Q: What does r²SCAN+rVV10 give for K₃S₆Sb₂Sc in C2/m, monoclinic?
A: The ΔE_f is -1.23 eV atom⁻¹.

Q: What does r2SCAN give for Pd6Cu2Ag in P-6m2?
A: The ΔE_f is 0.00 eV atom⁻¹.

Task: estimate the r2SCAN result for HfIrNi₂ in P4/mmm, tetragonal.
Answer: ΔE_f -0.62 eV atom⁻¹

Task: estimate the r2SCAN result for AlY₂Zn₃ in Fmmm, orthorhombic.
Answer: ΔE_f -0.48 eV atom⁻¹

Q: What does r2SCAN give for CaCs₂F₅Rb in Immm, orthorhombic?
A: The ΔE_f is -3.31 eV atom⁻¹.

Q: What does r2SCAN give for Ni₄Ti₃Zn₂ in P3̄m1, trigonal?
A: The ΔE_f is -0.36 eV atom⁻¹.

Task: estimate the r²SCAN+rVV10 result for BiCdSb in P1, triclinic.
Answer: ΔE_f 0.06 eV atom⁻¹

Q: What does r2SCAN give for BaCeO₆SrZr in P1̄, triclinic?
A: The ΔE_f is -3.49 eV atom⁻¹.